Calculated properties

compound; space group; case; method; remark; energy of formation [eV per atom]
SrCaPCl; P4/mmm, #123; -; revPBE+D3(BJ); doubtful: it includes the strain energy of another functional's geometry; -1.71
LuAlTa2O8; Immm, #71; -; SevenNet-0 (machine-learned potential); -; -3.08
LaCuO3; R-3c, #167; -; MACE-MPA-0 (machine-learned potential); -; -2.17
HfPtS4; P2/m, #10; -; MACE-MPA-0+D3(BJ) (machine-learned potential); -; -0.97
Hf2ZrS6; C2/m, #12; free-standing 2D crystal, 1 monolayer; PBE; doubtful: it includes the strain energy of another functional's geometry; -1.59
PdTaNbSe6; Cm; -; rev-vdW-DF2; doubtful: it includes the strain energy of another functional's geometry; -0.69
TaVN2; Imm2, #44; -; MACE-MPA-0 (machine-learned potential); -; -0.97
Bi2O2IBr; Pmn2_1, #31; -; PBEsol; -; -1.08